DFT results

| crystal | space group | system | method | remark | result |
|---|---|---|---|---|---|
| amorphous SiO2 surface at a coverage of 4.1 OH per nm² | - | C atom (bonded to 3 H and Al; C-Al 1.96 Å; one of 2 alike) of intact adsorbed AlMe3, coverage 0.69 per nm² | HSE06 ΔSCF on r²SCAN+rVV10 geometries | its lab check passed, but had no case like this; one small patch, and a learned potential made the glass; the surface is metastable, as it has a lower form; at best metastable, as a reacted form is lower | C 1s core ionization energy (relative to the vacuum level of the surface with no adsorbate, calibrated using one experimental peak) 288.12 eV |
| β-Si3N4(0001) (6.0 NH2/nm², 6.0 NH/nm²) | - | surface Si atom (bonded to 3 N, and to O of the adsorbate; 1.4 Å below the adsorbate-free surface's top heavy atom) beside reacted HCHO (turned into CH4NO (with NH2 from the slab, on Si)), coverage 0.67 per nm² | HSE06 ΔSCF on r²SCAN+rVV10 geometries | its lab check passed, but had no case like this; other products may be lower | Si 2p3/2 core ionization energy (relative to the vacuum level of the surface with no adsorbate, calibrated using one experimental peak) 105.03 eV; Si 2p3/2 CLS relative to the substrate component 0.35 eV |
| isolated P⁰–Mo⁰ atom pair | - | lowest electronic state found, spin-unrestricted | scalar-relativistic r²SCAN | - | difference between the numbers of majority- and minority-spin electrons at 0.5 Å 1; difference between the numbers of majority- and minority-spin electrons at 0.6 Å 1; difference between the numbers of majority- and minority-spin electrons at 0.7 Å 1; difference between the numbers of majority- and minority-spin electrons at 0.8 Å 1; difference between the numbers of majority- and minority-spin electrons at 0.9 Å 1; difference between the numbers of majority- and minority-spin electrons at 1 Å 1 |
| Zn and Si co-doped wurtzite AlN (16.7% and 16.7% of cation sites, respectively) | - | stress-free, one quasi-random Al32Zn8Si8N48 cell | DFT-LDA | not checked against measurements | cell length a 3.079 Å; lattice constant c 4.968 Å |
| one Nb adatom on free-standing monolayer h-BN with a four-atom hole (one N and its three neighbours) whose 6 rim atoms are replaced by O | - | where it lands, in a periodic sheet of 68 atoms | r²SCAN+rVV10 | - | E_HOMO − E_vac (atom side) -2.87 eV; LUMO energy referenced to vacuum at the atom-bearing face -1.89 eV |
| S at the Ir(111)/TaN(0001) coincidence interface with Ta-terminated WC-type TaN | - | substituting for Ir 0.7 Å from the interface plane, one solute atom per 1.02 nm², matched at 16:13 surface cells, rotated by 13.9°, TaN strained by 2.7% and 2.7% | r2SCAN meta-GGA | not checked against measurements; an idealized interface, with no sites tried inside the TaN; the solute relaxes over 1 Å off that site | E_seg vs. substitutional solute in bulk Ir (E_seg < 0: segregation favored) -1.10 eV |
| baddeleyite-type hafnium oxide | - | Hf vacancy (VHf), charge -1, spin 1/2, about C1 symmetry, nucleus: O with 2 Hf at 1.91 to 1.96 Å, 2.55 Å from the atom with the most spin | HSE06 hybrid DFT | the state is in doubt | oxygen-17 hyperfine interaction tensor eigenvalue closest to zero -1.44 MHz; ¹⁷O principal hyperfine coupling constant (middle by magnitude) -1.82 MHz; largest-magnitude principal value of the ¹⁷O hyperfine tensor -14.1 MHz; core-polarisation term of the isotropic ¹⁷O HFCC 3.18 MHz |
| hydroxylated monoclinic ZrO2(-111), with 4.5 bridging OH per nm² | - | reaction O-[C6H11]* + Ru(EtCp)2 → O-Ru(EtCp)* + [C6H11]EtCp (Ru(EtCp)2 = bis(ethylcyclopentadienyl)ruthenium) at a full inhibitor layer of 3-hexyne (bound by hexyne + H* → C6H11*; 3.0 per nm²), less one molecule per cell,, 1.33 nm² cell, gas at 10 Pa | transition-state theory on rev-vdW-DF2//r²SCAN+rVV10 | not checked against measurements; from a constrained structure, not a true saddle; other bonds change too; the reference layer relaxed to a lower form; the separated products may be too high; with estimated vibrations | log10 of the net rate per site in s⁻¹ at 150 °C, for this reaction in the absence of competing ones -33.7; log10 of the net rate per site in s⁻¹ at 250 °C, for this reaction in the absence of competing ones -27.6; log10 of the net rate per site in s⁻¹ at 350 °C, for this reaction in the absence of competing ones -23.5 |
| MoSi2-type Au2Al | - | r2SCAN structure | PBEsol + Boltzmann transport with a constant mean free path | not checked against measurements; the lattice has imaginary phonons at 295 K in one or more functionals | transverse orbital magnetoresistance Δρ/ρ at Bλ = 100 T nm (averaged over three axes) 0.53 %; transverse orbital magnetoresistance Δρ/ρ at Bλ = 1000 T nm (averaged over three axes) 23 %; three-axis-averaged longitudinal orbital magnetoresistance at Bλ = 100 T·nm 0.33 %; three-axis-averaged longitudinal orbital magnetoresistance at Bλ = 1000 T·nm 15 % |
| Si(001)-(2×1) with all other surface sites capped by H | - | reaction SiH3CH3(g) → SiH3* + CH3* (dissociative adsorption) at the two atoms of one dimer (bare Ge and bare Ge), 2.36 nm² cell | transition-state theory on ωB97M-V//r²SCAN+rVV10 | r2SCAN+rVV10 missed its lab check on barriers | log10 of the gas-surface reaction rate in s⁻¹ per free site at a reactant gas pressure of 1 Torr and 400 °C -6.0; log10 of the gas-surface reaction rate in s⁻¹ per free site at a reactant gas pressure of 1 Torr and 600 °C -4.1; log10 of the gas-surface reaction rate in s⁻¹ per free site at a reactant gas pressure of 1 Torr and 800 °C -2.9; log10 of the gas-surface reaction rate in s⁻¹ per free site at a reactant gas pressure of 1 Torr and 1000 °C -2.0; log k (base 10, s⁻¹) referenced to the adsorbed state, T = 400 °C 0.8; log k (base 10, s⁻¹) referenced to the adsorbed state, T = 600 °C 3.4 |
| reaction MoO2(acac)2(g) + 2 O2(g) → Mo(s) + 10 CO(g) + 7 H2(g) | - | acac: acetylacetonate | r²SCAN+rVV10//rev-vdW-DF2 | this method missed its lab check, putting depositions too far uphill | reaction energy (electronic) 9.00 eV; ΔG at 200 °C with each gas at 1 bar -2.54 eV; ΔG at 300 °C with each gas at 1 bar -4.53 eV; ΔG at 400 °C with each gas at 1 bar -6.53 eV |
| gold (Au) | Fm-3m, No. 225 | isolated 1.91 nm thick (111) slab, 8 atomic layers, 300 K, current along [1-21] | r2SCAN meta-GGA | not checked against measurements | ballistic conductance per unit width 20.5 G₀/nm; ballistic conductance per unit cross-sectional area 0.831 ×10¹⁵ S/m²; ratio of ballistic conductance per cross-sectional area to that of the bulk 0.961; electrical conductivity normalized to the bulk value for the same constant relaxation time 0.964 |